DFT results

| formula | case | theory | remark | mean length of the stretching bonds [Å] |
|---|---|---|---|---|
| α-cristobalite SiO2(101) slab bearing 4.9 single silanols (≡Si-OH) per square nanometer of surface | band of the O-H stretch of weakly hydrogen-bonded OH bonded to Ga and Si (one mode per cell) at the reacting site after the step O-SiMe3* + GaMe3 → O-GaMe2* + SiMe4 (earlier: SiMe3(NMe2) binds at O-H and loses NMe2 as HNMe2), simulation cell of 1.6 nm² | GGA-PBEsol | the product may have lower forms | 0.991 |